compound & symmetry & case & method & remark & result \\
\hline
a-SiO$_2$ with a surface OH coverage of 4.1 per nm² & - & (cyclopentadienyl)tris(dimethylamido)hafnium adsorbed on a full inhibitor layer of pivalic acid (bound by tBuCOOH + OH* → C5H9O2* + H2O; 2.8 per nm²), less one molecule per cell,, 1.45 nm² supercell & HSE06-D3(BJ)//r2SCAN+rVV10 & not checked against measurements; one patch of a glass that a learned potential made; the slab has a lower form & molecular adsorption energy, E(surface + molecule) − E(surface) − E(molecule) -1.07 eV \\
amorphous InGaZnO4 of low density (5.53 g/cm³) & - & In atom (bonded to 5 O; 3.67 Å from the defect) at interstitial H (charge -1; as H on metal; nearest metals In at 1.9 Å, In at 2.0 Å, In at 3.6 Å, In at 3.7 Å and In at 3.7 Å) & r2SCAN meta-GGA & not checked against measurements; a learned potential made the glass; usually not the lowest form at this charge; without the cell's charged background, about 0.2 eV higher per unit of positive charge; with the core hole its sign may differ & initial-state In 1s core-level binding energy shift relative to the In average in the defect-free film -0.34 eV; initial-state In 1s core-level shift (CLS) from the same atom's binding energy in the pristine structure 0.00 eV \\
elementary step CHCHCHCCH* + * → CHCHCH* + CHC* on Si-terminated TaSi$_2$(10-12) & - & - & rev-vdW-DF2 & - & C–C distance at the transition state (breaking bond) 2.25 Å; magnitude of the imaginary vibrational wavenumber at the saddle point, slab kept rigid 376 cm⁻¹; q$_{ads}$(TS), net Bader charge -2.89 e; ZPE correction to the forward barrier -0.10 eV \\
aqueous-phase peracetic acid oxidation of the Ge-Si bond in a GeH$_2$(SiH$_3$)-SiH$_3$ cluster representing SiGe & - & +3 explicit H2O, 1 M etchant, 1-step oxidation & PBE0-D3(BJ)/SMD//B3LYP-D4 & this method missed its lab check; the change with temperature is unreliable; ωB97M-V's barriers for Ge and SiGe are far above those from measured etch rates & base-10 logarithm of the per-bond Eyring rate in s⁻¹ at 80 °C and an etchant concentration of 1 mol L⁻¹ -3.2 \\
diamond cubic Si & Fd-3m & interstitial vanadium (V, which isn't a vacancy), charge +1, spin 2, about D2d symmetry, nucleus: Si with 4 Si at 2.35 to 2.36 Å, 5.95 Å from the atom with the most spin, mean of 8 alike & DD-PBE0 on HSE06 geometries & the ground state is unsure; the isotropic part lacks core polarization & ²⁹Si isotropic hyperfine coupling constant -3.46 MHz; axial component b of the ²⁹Si hyperfine tensor (A∥ = a + 2b) -0.19 MHz \\
Rh(111) surface, no adsorbates or surface termination groups & - & reaction H2O → OH* + H* (dissociative adsorption), 0.99 nm² surface cell & transition-state theory on rev-vdW-DF2//r2SCAN+rVV10 & r2SCAN+rVV10 missed its lab check on barriers; its electronic state is in doubt; r2SCAN+rVV10's magnetism here may be an artefact & log k (base 10, s⁻¹) referenced to the adsorbed state, T = 300 °C 6.0; log k (base 10, s⁻¹) referenced to the adsorbed state, T = 400 °C 6.9 \\
isolated neutral K–Sc atom pair & - & lowest-lying state found, rV(r)/(Z_1Z_2) in atomic units & scalar-relativistic r2SCAN & not checked against measurements & screening function φ(1.8 Å) 0.00160; screening function φ(2 Å) 0.000869; screening function φ(2.2 Å) 0.000460; screening function φ(2.4 Å) 0.000207; screening function φ(2.6 Å) 3.14e-05; screening function φ(2.8 Å) -9.13e-05 \\
monoclinic (P21/c) HfO$_2$ where La and Sc occupy 3.12% and 3.12% of the cation sites and compensating vacancies occupy 1.56% of the O sites & - & zero stress, one Hf$_{30}$LaScO$_{63}$ special quasirandom structure (SQS) & DFT-LDA & not checked against measurements & relative energy with respect to the ferroelectric Pca2_1 phase -33.4 meV per formula unit \\
polar orthorhombic (Pca21) ZrO2 with Er on 6.25% of the cation sites and compensating vacancies on 1.56% of the O sites & - & stress-free, one quasi-random Zr30Er2O63 cell, uniform polarization reversal with the polar and spacer layers swapping roles & r2SCAN+rVV10 & - & mean anion travel with respect to the cation sublattice 0.527 Å; path-averaged effective charge of an anion -1.97 e \\
Si–N bond rupture upon H$_3$PO$_4$ attack on the silicon nitride model compound Si(NH$_2$)$_2$F-NHSiH$_3$ in aqueous media & - & 1 further explicit water, etchant at 1 mol/L, associative path & PBE0-D3(BJ)/SMD//B3LYP-D4 & this method missed its lab check; in ωB97M-V/SMD it lies below a neighboring minimum, so is no barrier from that side & Gibbs free energy of the fourth transition state (H transfer) relative to the separated reactants at 25 °C -77.3 kJ/mol; ΔG (separated reactants → TS5, H transfer, T = 25 °C) -83.5 kJ/mol \\
WO$_2$F(ads) → WO$_2$(ads) + F(ads) on Si-terminated tetragonal WSi$_2$(112) & - & - & RPBE//rev-vdW-DF2 & - & E$_a$ from the adsorbed reactant 0.67 eV \\
gas-phase dissociative electron attachment e⁻ + SnHEt → SnH⁻ + C2H5 & - & - & B2GP-PLYP-D3(BJ)//ωB97X-D3(BJ) & not checked against measurements & thermochemical onset at 0 K 1.02 eV \\